Q: What does DFT (r2SCAN) give for LiRb2AsO4 (Cmc21)?
A: The incompressibility is 39 GPa.

Task: estimate the DFT (r2SCAN) result for V2W2Cr (C2/m).
Answer: incompressibility 259 GPa

Task: estimate the r2SCAN+rVV10 result for C5H4CuO4 (P41212).
Answer: incompressibility 19 GPa

Task: estimate the DFT (r2SCAN) result for PdZr2Sc (I4/mmm).
Answer: incompressibility 100 GPa

Task: estimate the DFT (r2SCAN) result for Rh4La2GeSi3 (P-4m2).
Answer: incompressibility 150 GPa

Q: What does DFT (r2SCAN) give for MnZr5Sb2 (I4/mcm)?
A: The incompressibility is 112 GPa.

Q: What does DFT (r2SCAN) give for Hf2PdPt3 (P4mm)?
A: The incompressibility is 198 GPa.

Q: What does DFT (r2SCAN) give for Ni3CuO (Pm-3m)?
A: The incompressibility is 176 GPa.